polar orthorhombic (Pca21) ZrO2 with Sr on 6.25% of the cation sites and Mo on 6.25% of the cation sites, stress-free, one quasi-random Zr28Sr2Mo2O64 cell | r²SCAN (remark: not checked against measurements; the polar phase is strongly distorted) | calculated band gap (counting any defect levels): 2.38 eV
w-GaN:Sc with Sc at 33.3% of cation sites, (0001) film, biaxial strain ε = -2%, one quasi-random cation arrangement in a Ga32Sc16N48 cell | r²SCAN (remark: the same calculation in HSE06 missed its lab check) | calculated band gap (counting any defect levels): 3.13 eV
WS2 with 4 layers in the bottom-to-top sequence AbA, CaC, AcA, CbC, stacking written from the bottom layer up, anion sites capitalized | r²SCAN+rVV10 (remark: not checked against measurements) | calculated band gap: 1.29 eV
w-AlN:B with B at 8.33% of cation sites, (0001) film, biaxial strain ε = +1%, one quasi-random cation arrangement in an Al44B4N48 cell | HSE06 on r²SCAN+rVV10 geometries (remark: this method missed its lab check) | calculated band gap (counting any defect levels): 5.49 eV
wurtzite Al0.75Sc0.25N co-doped with Ca (2.08% of cation sites) and Zr (2.08% of cation sites), zero stress, one Al34Sc12ZrCaN48 special quasirandom structure (SQS) | HSE06 on r²SCAN+rVV10 geometries (remark: this method missed its lab check) | calculated band gap (counting any defect levels): 4.67 eV
wurtzite AlN with Si on 6.25% of the cation sites and compensating vacancies on 2.08% of the cation sites, (0001) film at 0% biaxial strain, one quasi-random Al44Si3N48 cell | HSE06 on r²SCAN+rVV10 geometries (remark: this method missed its lab check) | calculated band gap (counting any defect levels): 4.02 eV
rutile-type TiO2 with 2 substitutional Al on the Ti sublattice and 1 vacancy on the O sublattice per 16-formula-unit cell, lowest arrangement found, (110) film strained 50% of the way to the lattice of SnO2, space group Cm | DFT-LDA (remark: not checked against measurements; the rutile cell can't hold a distortion that may lower it; for one orientation of the dopants) | calculated band gap: 1.93 eV
anatase TiO2 with 1 Ca for Ti and 2 interstitial H in 16 formula units, lowest arrangement found, stress-free, space group C2 | HSE06 on r²SCAN+rVV10 geometries (remark: not checked against measurements) | calculated band gap: 3.74 eV
wurtzite MgO with 4 Be for Mg in 16 formula units, one quasi-random cell, stress-free, space group P1 | HSE06 on r²SCAN+rVV10 geometries (remark: not checked against measurements; the wurtzite cell's phonons weren't tested) | calculated band gap: 5.64 eV
P21/c monoclinic phase of Hf0.5Zr0.5O2 with Yb dopants at 12.5% of cation sites and charge-neutralizing O vacancies at 3.12% of sites, zero stress, one Hf14Zr14Yb4O62 special quasirandom structure (SQS) | HSE06 on r²SCAN+rVV10 geometries (remark: not checked against measurements; 4f levels left out) | calculated band gap (counting any defect levels): 5.09 eV
Hf0.5Zr0.5O2 in the tetragonal P42/nmc phase with 12.5% indium and 12.5% tantalum substitution on the cation sublattice, zero stress, one Hf12Zr12In4Ta4O64 special quasirandom structure (SQS) | HSE06 on r²SCAN+rVV10 geometries (remark: not checked against measurements) | calculated band gap (counting any defect levels): 5.35 eV
polar orthorhombic HfO2 (space group Pca2_1) with 6.25% of the cations replaced by La and 6.25% by Nb, zero stress, one Hf28La2Nb2O64 special quasirandom structure (SQS) | r²SCAN (remark: not checked against measurements) | calculated band gap (counting any defect levels): 3.49 eV
polar orthorhombic (Pca21) HfO2 with Sr on 3.12% of the cation sites and compensating vacancies on 1.56% of the O sites, (111) film at 0% biaxial strain, one quasi-random Hf31SrO63 cell | HSE06 on r²SCAN+rVV10 geometries (remark: not checked against measurements) | calculated band gap (counting any defect levels): 5.29 eV
polar orthorhombic (space group No. 29) HfO2 with Si on 3.12% of cation sites and uncompensated V_O on 1.56% of the O sublattice, zero pressure, single Hf31SiO63 SQS realization, uniform (no nucleation or domain walls) switching through the tetragonal phase | HSE06 on r²SCAN+rVV10 geometries | calculated band gap (at the transition state): 2.74 eV
180° DW on (010) in o-Hf0.75Zr0.25O2 (Pca21), with the tetragonal pattern kept and the polar layers shifted by half a cell, cations ordered with one Zr in each 12-atom cell | HSE06 on r²SCAN+rVV10 geometries (remark: not checked against measurements) | calculated band gap (of a single domain, on the supercell's k-mesh): 5.82 eV | calculated band gap (with the walls, on the supercell's k-mesh): 5.68 eV | valence band edge relative to a single domain's: 0.13 eV | conduction band edge relative to a single domain's: -0.01 eV
hexagonal wurtzite GaN with 8.33% anion-site As doping, no external stress, supercell composition Ga48N44As4 | HSE (remark: this method missed its lab check) | calculated band gap (counting any defect levels): 2.43 eV
h-BN-like bulk AlN (layers kept flat) with 25 cat.% Sc filling consecutive basal planes one at a time, no external stress, supercell composition Al36Sc12N48 | HSE06 on r²SCAN+rVV10 geometries (remark: this method missed its lab check) | calculated band gap (counting any defect levels): 3.95 eV
perovskite compound PbTiO3, (001)-oriented film under -3% biaxial strain, space group P4mm | GGA-PBEsol (remark: not checked against measurements; functionals give different forms of the perovskite cell) | calculated band gap: 1.70 eV
rock-salt Al0.67Sc0.33N with 12.5% of the cations replaced by Ca and 4.17% of the N atoms removed for charge neutrality, zero stress, one Al26Sc16Ca6N46 special quasirandom structure (SQS) | HSE06 on r²SCAN+rVV10 geometries (remark: this method missed its lab check) | calculated band gap (counting any defect levels): 2.19 eV
yttrium- and scandium-doped Pca2_1 HfO2 with the two dopants on 6.25% and 6.25% of the cation sites respectively and 3.12% of the O sites vacant for charge compensation, zero stress, one Hf28Y2Sc2O62 special quasirandom structure (SQS) | r²SCAN (remark: not checked against measurements) | calculated band gap (counting any defect levels): 4.15 eV
Ruddlesden-Popper Ca3Ti2O7, (001) film at 0% biaxial strain, space group Cmc21 | DD-PBE0 on r²SCAN+rVV10 geometries (remark: not checked against measurements) | calculated band gap: 4.22 eV
w-GaN:Dy with Dy at 25% of cation sites, zero stress, one Ga36Dy12N48 special quasirandom structure (SQS) | GGA-PBEsol (remark: the same calculation in HSE06 missed its lab check; 4f levels left out) | calculated band gap (counting any defect levels): 1.78 eV
(31-40) 180° domain wall in wurtzite CdS, kinked IDB*, kink spacing 3½ cells, migrating by kink motion | HSE06 on r²SCAN+rVV10 geometries (remark: not checked against measurements; small changes of the gap are unreliable) | calculated band gap (of a single domain, on the supercell's k-mesh): 2.18 eV | calculated band gap (with the walls, on the supercell's k-mesh): 2.20 eV | valence band edge relative to a single domain's: 0.01 eV | conduction band edge relative to a single domain's: 0.03 eV
Ge-doped tetragonal Hf0.5Zr0.5O2 (P42/nmc) with 25% of the cation sites substituted, zero stress, one Hf12Zr12Ge8O64 special quasirandom structure (SQS) | HSE06 on r²SCAN+rVV10 geometries (remark: not checked against measurements; the tetragonal cell is distorted, and is tetragonal only on average) | calculated band gap (counting any defect levels): 5.35 eV
antipolar o-ZrO2 (Pbca) with 3.12% Mg cation substitution compensated by 1.56% vacancies on the O sublattice, +2% biaxial strain relative to the polar phase's (001) plane, lowest-energy orientation for this phase, one Zr31MgO63 SQS cell | GGA-PBEsol (remark: not checked against measurements) | calculated band gap (counting any defect levels): 3.67 eV
dual cation-doped m-Hf0.5Zr0.5O2 (P21/c) with La on 6.25% and Ga on 6.25% of cation sites and charge-compensating vacancies on 3.12% of O sites, zero stress, one Hf14Zr14La2Ga2O62 special quasirandom structure (SQS) | HSE06 on r²SCAN+rVV10 geometries (remark: not checked against measurements) | calculated band gap (counting any defect levels): 5.40 eV
w-Al0.75Sc0.25N:Ga with Ga at 25% of cation sites, zero stress, one Al24Sc12Ga12N48 special quasirandom structure (SQS) | HSE06 on r²SCAN+rVV10 geometries (remark: this method missed its lab check) | calculated band gap (counting any defect levels): 4.62 eV
Pca2₁ Hf0.5Zr0.5O2 with 6.25% Gd on cation sites, compensated by vacancies on 1.56% of O sites, (001) thin film, in-plane biaxial strain +1%, one Hf15Zr15Gd2O63 quasirandom supercell, homogeneous ferroelectric switching along the polar/spacer layer-exchange path | HSE06 on r²SCAN+rVV10 geometries (remark: 4f levels left out) | calculated band gap (at the transition state): 4.91 eV
polar orthorhombic (Pca21) Hf0.5Zr0.5O2 with La on 6.25% of the cation sites and compensating vacancies on 1.56% of the O sites, (111) film at -3% biaxial strain, one quasi-random Hf15Zr15La2O63 cell, uniform polarization reversal with the polar and spacer layers swapping roles | HSE06 on r²SCAN+rVV10 geometries | calculated band gap (at the transition state): 5.06 eV
perovskite compound SrHfO3, (110)-oriented film under 0% biaxial strain, space group P-1 | HSE06 on r²SCAN+rVV10 geometries (remark: not checked against measurements) | calculated band gap: 5.85 eV
dual cation-doped m-Hf0.5Zr0.5O2 (P21/c) with Y on 6.25% and Ce on 3.12% of cation sites and charge-compensating vacancies on 1.56% of O sites, zero stress, one Zr15Hf14Y2CeO63 special quasirandom structure (SQS) | HSE (remark: not checked against measurements) | calculated band gap (counting any defect levels): 3.93 eV
zinc blende GaN with Ca on 16.7% of the cation sites and Ti on 16.7% of the cation sites, stress-free, one quasi-random Ga32Ca8Ti8N48 cell | GGA-PBEsol (remark: the same calculation in HSE06 missed its lab check) | calculated band gap (counting any defect levels): 1.59 eV